Compound & Symmetry & System & Functional & Result \\
\hline
tetragonal Sc$_4$Rh$_3$Pd & P4/mmm & - & r2SCAN meta-GGA & dip position in the reflection spectrum 430 nm; reflectance R(λ$_{dip}$) 27 % \\
CaAg2SnSe4 & Imma & 119Sn Mössbauer spectrum & r2SCAN meta-GGA & Sn IS vs. CaSnO$_3$ or SnO$_2$ 2.05 mm/s; ΔE$_Q$(Sn) 0.43 mm/s; principal component of the electric field gradient at the tin site -5.21 ×10²¹ V/m²; asymmetry parameter of the electric field gradient at Sn 0.01 \\
HfS2 & P21/m & - & r2SCAN meta-GGA & density-of-states mass of conduction electrons 0.64 m_0; effective density of states in the conduction band at room temperature 1.3e+19 cm⁻³; energy offset of the second conduction band from the first 0.61 eV; hole effective mass 0.76 m_0; m$_h$* (DOS) 1.2 m_0; effective DOS N$_v$ (T = 300 K) 3.4e+19 cm⁻³ \\
C4H14F4N2Si & P21/c & - & r2SCAN+rVV10 & electron m* (∥ b) 1.0 m_0; electron effective mass m* along a direction tilted 8° from the reciprocal axis a* 1.2 m_0; electron m* at 8° relative to the c axis 2.4 m_0 \\
rhombohedral Rb$_2$SmInI$_6$ & R3 & - & r2SCAN+rVV10 & atomic volume 47.0 Å3/atom \\
triclinic C$_6$H$_{12}$N$_{10}$O$_3$ & P$\bar{1}$ & - & r2SCAN+rVV10 & calculated E$_g$ 4.08 eV \\
cubic Fr$_2$KEuBr$_6$ & Fm$\bar{3}$m & - & HSE06 hybrid DFT & calculated E$_g$ (direct) 1.82 eV \\
Rh2FeIn & Fm-3m & - & r2SCAN meta-GGA & net magnetization 0.88 T; spin polarisation at the Fermi level -62 % \\
hexagonal Ti$_6$BSe$_2$ & P$\bar{6}$2m & - & r2SCAN meta-GGA & worst-axis resistivity scaling figure of merit ρ$_0$ × λ 28.0 ×10⁻¹⁶ Ω m² \\
triclinic C$_{12}$H$_{11}$NO$_2$ & P$\bar{1}$ & - & r2SCAN+rVV10 shifted to the HSE06 gap & photon energy hν at the 1 per micron onset of direct absorption 3.41 eV; calculated offset of the absorption onset above the band gap 0.12 eV; photon energy hν at the 10 per micron onset of direct absorption 3.43 eV; direct absorption coefficient at 589 nm 0.00 per μm; η$_{max}$ of an ideal 0.5 μm thick solar cell (direct transitions only) 1.6 % \\
tetragonal Rb$_2$AgCuBr$_4$Cl$_2$ & I4/mmm & - & r2SCAN+U+rVV10 & Rb 4p orbital occupancy per atom 6.0; band center ε_4p − E$_F$ of occupied Rb states -9.76 eV; Ag 4d orbital occupancy per atom 9.6; band center ε_4d − E$_F$ of occupied Ag states -3.77 eV; Cu 3d orbital occupancy per atom 9.6; band center ε_3d − E$_F$ of occupied Cu states -3.32 eV \\
orthorhombic La$_3$Ir$_4$Zn$_4$ & Immm & - & r2SCAN meta-GGA & unscreened Drude plasma frequency ħω_p 3.11 eV; lowest unscreened intraband plasma energy over electric-field directions 2.39 eV; lowest-energy plasmon 13.29 eV; solar absorptivity of the opaque material 39 %; visible light transmittance of a 10 nm film 16 %; bandwidth of hyperbolic dispersion 0.00 eV \\